compound; symmetry; functional; result
trigonal K3RuCl2F6; P-3m1, no. 164; r2SCAN meta-GGA; E_form -2.30 eV atom⁻¹
GeTe2; I-42d; r2SCAN shifted to the HSE06 gap + SOC; "theoretical excess of the optical onset over the energy gap 0.91 eV; direct absorption onset at α = 10 μm⁻¹ 1.71 eV; direct absorption coefficient at 589 nm 32 per μm; photovoltaic efficiency limit of a 0.5 μm film from direct optical transitions 9.0 %"
tetragonal SrMg2Au2; I4/mmm, no. 139; r2SCAN meta-GGA; "reflection dip wavelength λ_dip 670 nm; R at the reflectance dip 68 %"
(NH4)2Ni(SO4)2·6H2O; P21/c; r2SCAN+U+rVV10; net spin moment 0.05 μB per atom